Calculated properties

crystal & space group & system & theory & remark & site spin magnetisation (Voronoi-cell integration) [electrons] \\
\hline
monoclinic hafnia & P2₁/c & pair made of Hf-site La and O-site S, charge 0, spin 1/2, on the O site with 3 Hf at a mean 2.08 Å, about C1 symmetry, nucleus: Hf with 6 O at 2.05 to 2.20 Å and 1 S at 2.49 Å, 2.49 Å from the atom with the most spin & r2SCAN on HSE06 geometries & this charge is never the stable one & 0.000 \\